r2SCAN meta-GGA predicts that NdZn2 [Imma] has an imaginary part of the interband dielectric function at 0.5 eV of 46, an imaginary part of the interband dielectric function at 0.75 eV of 49, an imaginary part of the interband dielectric function at 1 eV of 38, an imaginary part of the interband dielectric function at 1.25 eV of 31, an imaginary part of the interband dielectric function at 1.5 eV of 22 and an imaginary part of the interband dielectric function at 2 eV of 17.